Calculated properties

Compound & Space group & System & Method & Remark & Result & experiment \\
\hline
Al$_3$As$_2$P & Imm2 & - & PBEsol & - & polycrystalline P-wave velocity 6.343 km s⁻¹; transverse sound velocity v$_t$ of the polycrystalline aggregate 3.566 km s⁻¹; Debye temperature (elastic) 421.6 K & - \\
PbAg$_2$S$_3$ & Cmc2$_1$ & - & HSE06 & doubtful: the gap is so narrow that the bands may be crossed or inverted & calculated band-gap energy 0.1 eV & - \\
Pb5Hg2S6Se & Imm2 & - & PET-OMat-S (machine-learned potential) & without LO-TO splitting & ω$_{max}$(Γ) 234 cm⁻¹ & - \\
Sc$_4$AsP$_2$Bi & P2/m & - & r2SCAN & - & heat of formation -1.4 eV atom⁻¹ & - \\
BiMgSbF$_{12}$ & P1 & (001) plane strained biaxially by +1.5% & PET-OMat-S+D3(BJ) (machine-learned potential) & - & strain energy 0.980 meV/atom; direction-averaged in-plane stress σ$_{ip}$ (positive for tension) 0.729 GPa & - \\
Sn$_2$Pb$_2$Te$_3$Se & Cm & - & PBEsol & - & arithmetic mean of the Voigt and Reuss shear moduli 29.11 GPa; Hill Young's modulus E$_H$ 72.48 GPa; maximum zone-centre vibrational frequency of the computational cell 118.5 cm⁻¹; Hill-averaged Poisson ratio 0.245; polycrystalline P-wave velocity 3.397 km s⁻¹; transverse sound velocity v$_t$ of the polycrystalline aggregate 1.974 km s⁻¹ & - \\
Zn$_3$CdSe$_3$Te & Pmm2 & [010] axis strained uniaxially by +2.4% & PET-OMat-S (machine-learned potential) & - & minimum optical phonon frequency ω$_{min}$ at the Γ point (imaginary modes negative) 46.13 cm⁻¹ & - \\
Cu2CrBr6 & R-3 & - & r2SCAN+rVV10 & - & minimum optical phonon frequency ω$_{min}$ at the Γ point (imaginary modes negative) -107.5 cm⁻¹ & - \\
SrRbSb & P4/nmm & - & PET-OMat-S (machine-learned potential) & - & bulk modulus 15 GPa & - \\
GaAu$_2$BaGe & I$\bar{4}$m2 & (110) plane strained biaxially by -0.75% & r2SCAN+SOC & - & electronic density of states near the Fermi level (within about 0.2 eV) 0.427 states/eV per atom; strain energy 0.567 meV/atom; direction-averaged in-plane stress σ$_{ip}$ (positive for tension) -0.524 GPa & - \\
SnMnSrSb & Cmcm & - & PBEsol & - & electronic density of states near the Fermi level (within about 0.4 eV) 0.565 states/eV per atom; spin polarization P close to the Fermi level -15.38 %; arithmetic mean of the Voigt and Reuss shear moduli 17.57 GPa; Hill Young's modulus E$_H$ 47.43 GPa; maximum zone-centre vibrational frequency of the computational cell 243.3 cm⁻¹; highest spin moment of any atom 2.827 μB & - \\
HgZnO$_2$ & C2/c & -4.5% (001) biaxial strain, out-of-plane dimension fixed & HSE06 & - & calculated band-gap energy 2.6 eV & - \\
InPS3Se & P1 & - & PET-OMAD-S+D3(BJ) (machine-learned potential) & - & arithmetic mean of the Voigt and Reuss shear moduli 13.43 GPa; Hill Young's modulus E$_H$ 34.68 GPa; Hill-averaged Poisson ratio 0.292; polycrystalline P-wave velocity 3.432 km s⁻¹; transverse sound velocity v$_t$ of the polycrystalline aggregate 1.861 km s⁻¹; Debye temperature (elastic) 217.7 K & - \\
palladium (Pd) & - & - & HISS & - & calculated band-gap energy 0.0 eV & band gap = 0 eV (a metal, no gap) \\
9R perovskite barium metasilicate & - & +2.4% (11$\bar{2}$0) biaxial strain, out-of-plane dimension fixed & GLLB-SC & - & calculated band-gap energy 6.2 eV & - \\
Rh$_2$TaMg & P4/mmm & cell parameters taken from MgWRh$_2$ & PBEsol & - & electronic density of states near the Fermi level (within about 0.2 eV) 0.742 states/eV per atom; Fermi-surface average of v$_F$ 5.318 10⁵ m/s; direction-averaged ω$_p$ 7.005 eV; ab-plane unscreened plasma frequency 6.735 eV; c-axis unscreened plasma energy 7.515 eV; directionally averaged resistivity–mean free path product 6.427 10⁻¹⁶ Ω m² & - \\
SrAg$_2$GeCl$_6$ & R3 & - & PBEsol & - & heat of formation -1.2 eV atom⁻¹ & - \\
Ti3Pt2CoAl3 & P-62m & - & HSE06 & - & atomic volume 15 Å³ per atom & - \\
AgCuCdGeSe2S2 & C2 & - & PET-OMAD-S+D3(BJ) (machine-learned potential) & - & arithmetic mean of the Voigt and Reuss shear moduli 17.36 GPa; Hill Young's modulus E$_H$ 48.12 GPa; maximum zone-centre vibrational frequency of the computational cell 353.4 cm⁻¹; energy of mixing ΔE$_{mix}$ (reference states: AgCuCdGeSe$_4$ and AgCuCdGeS$_4$, both in space group I$\bar{4}$) 4.350 meV/atom; Hill-averaged Poisson ratio 0.386; polycrystalline P-wave velocity 4.093 km s⁻¹ & - \\
GeSi$_3$ & P$\bar{4}$m2 & - & GFN1-xTB (tight binding) & - & calculated band-gap energy 0.1 eV & - \\
MgKRbO$_2$ & I4mm & cell parameters taken from RbKCdO$_2$ & r2SCAN & - & calculated minimum direct band gap 1.345 eV & - \\
Al$_6$AuSi$_2$ & P$\bar{6}$2m & - & MS-B86bl & doubtful & electronic density of states near the Fermi level (within about 0.2 eV) 0.335 states/eV per atom & - \\
TaRh2Al3 & P4mm & on the lattice of TaAg2Al3 & HSE06 & - & calculated band-gap energy 0.0 eV & - \\
AuAgS4 & P2/c & - & HSE06 & doubtful: it includes the strain energy of another functional's geometry & heat of formation 0.0 eV atom⁻¹ & - \\